amorphous HfO2 with 6.7 OH per nm², reaction GaCl3 → GaCl2* + Cl* at a full inhibitor layer of aniline (bound by aniline + OH* → C6H6N* + H2O; 4.2 per nm²), less one molecule per cell,, 1.19 nm² cell, gas at 10 Pa; transition-state theory on rev-vdW-DF2//r2SCAN+rVV10 (remark: not checked against measurements; in the adsorbed product the ligand only bridges to the surface; one patch of a glass that a learned potential made; the product can fall back, so it assumes a further step that takes 1 s; with estimated vibrations); log10 of the net rate per site in s⁻¹, ignoring competing reactions (150 °C) -8.3; log10 of the net rate per site in s⁻¹, ignoring competing reactions (250 °C) -9.4; log10 of the net rate per site in s⁻¹, ignoring competing reactions (350 °C) -10.0